Simulation summary

Task: estimate the HSE06 ΔSCF on r2SCAN+rVV10 geometries result for a Si atom (in Cl4HOSi2; bonded to O, Cl and Si, and to O of the surface) of the adsorbed product of the step O-Si(SiCl3)Cl2* + H2O → O-Si(SiCl3)Cl(OH)* + HCl (earlier: Si2Cl6 binds at O-H and loses Cl as HCl; SiCl3 = trichlorosilyl) on a-SiO₂ functionalized with OH at 4.1 groups/nm² (adsorbed at an areal density of 0.69/nm²) (remark: its lab check passed, but had no case like this; one small patch, and a learned potential made the glass; the surface is metastable, as it has a lower form; the product may have lower forms).
Answer: E_B(Si 2p3/2) (adsorbate-free surface E_vac = 0, calibrated to one experimental line) 108.17 eV and Si 2p3/2 binding energy shift relative to the substrate peak -0.75 eV

Q: What does HSE06 ΔSCF on r2SCAN+rVV10 geometries give for a Si atom (in Cl4Si2; bonded to Cl and Si, and to 2 O of the surface) of the adsorbed product of the step O-H* + O-Si(SiCl3)Cl2* → (O)2Si(SiCl3)Cl* + HCl (earlier: Si2Cl6 binds at O-H and loses Cl as HCl; SiCl3 = trichlorosilyl) on amorphous InGaZnO4 with 6.9 OH per nm² (coverage 0.86 per nm²) (remark: its lab check passed, but had no case like this; one small patch, and a learned potential made the glass; the surface is metastable, as it has a lower form; the product may have lower forms)?
A: The E_B(Si 2p3/2) (adsorbate-free surface E_vac = 0, calibrated to one experimental line) is 106.82 eV.